* BaPt63 [Fm-3m]: r²SCAN volume 15.5 Å³/atom
* Sc2HfN3 [I4/mmm]: LAK volume 11.6 Å³/atom
* Rb2PdGeO4 [P2_1]: r²SCAN volume 17.8 Å³/atom
* Li2BeGeS4 [Pmn2_1]: HSEsol volume 17.9 Å³/atom
* Ta2Co2GaSb [Pmc21]: r²SCAN+rVV10 volume 15.2 Å³/atom
* Lu(NH2)3 [R-3c]: HSE06 volume 8.8 Å³/atom
* SrLa4O2N3 [R-3m]: r²SCAN+rVV10 volume 17.9 Å³/atom
* RaSi3O7 [P2_1]: HSE06 volume 15.7 Å³/atom
* Ti8Co15Si8 [F-43m]: r²SCAN volume 11.8 Å³/atom
* Na4Mg3CdH12 [P-1]: r²SCAN volume 11.2 Å³/atom
* NH4SmI4 [P2/c]: r²SCAN volume 29.9 Å³/atom
* Sr8MgAl3Nb4O24 [Pm-3m]: r²SCAN volume 12.0 Å³/atom
* FePtAl [P6_3/mmc]: r²SCAN volume 14.1 Å³/atom
* KW7N12 [P-31m]: r²SCAN volume 13.1 Å³/atom
* Zr12As13 [P2/m]: r²SCAN volume 21.2 Å³/atom
* YCuMg2S4 [Cmcm]: r²SCAN volume 18.3 Å³/atom